DFT results

1. substitutional aluminum on an copper site in a-Cu50Zr50, mean value over the sites sampled: PBEsol on r2SCAN geometries (remark: not checked against measurements; a learned potential made the glass; only 1 site gave a value; sites were chosen for an easy hop of the host's atom) binding energy with an adjacent copper vacancy, positive when binding is favorable 0.05 eV
2. substitutional tantalum on an copper site in a-Cu50Ta50, mean value over the sites sampled: RPBE on r2SCAN geometries (remark: not checked against measurements; a learned potential made the glass; some hops differ from the host atom's; only 2 sites gave a value; sites were chosen for an easy hop of the host's atom) binding energy with an adjacent copper vacancy, positive when binding is favorable 0.57 eV
3. substitutional iridium on an copper site in a-Cu50Zr50, mean value over the sites sampled: PBEsol on r2SCAN geometries (remark: not checked against measurements; a learned potential made the glass; sites were chosen for an easy hop of the host's atom) binding energy with an adjacent copper vacancy, positive when binding is favorable 0.17 eV, vacancy-mediated migration barrier into an adjacent Cu vacancy 1.06 eV
4. substitutional titanium on an copper site in a-Cu50Ta50, mean value over the sites sampled: PBEsol on r2SCAN geometries (remark: not checked against measurements; a learned potential made the glass; some hops differ from the host atom's; only 2 sites gave a value; sites were chosen for an easy hop of the host's atom) binding energy with an adjacent copper vacancy, positive when binding is favorable 0.43 eV
5. substitutional silicon on an copper site in a-Cu50Ta50, mean value over the sites sampled: RPBE on r2SCAN geometries (remark: not checked against measurements; a learned potential made the glass; only 2 sites gave a value; sites were chosen for an easy hop of the host's atom) binding energy with an adjacent copper vacancy, positive when binding is favorable 0.22 eV, vacancy-mediated migration barrier into an adjacent Cu vacancy 0.77 eV